Simulation summary

Formula & Space group & Method & Remark & Result \\
\hline
CoNi12Ag3 & P4/mmm & HSE06 & doubtful: the cell isn't fully relaxed & density of states within about 0.4 eV of the Fermi energy 0.380 states/eV per atom; spin polarization around the Fermi energy -41.61 %; maximum site-projected spin moment 2.285 μB \\
antimony(V) chloride & P6₃/mmc, hexagonal & rev-vdW-DF2 & - & computed VBM–CBM gap 1.23 eV \\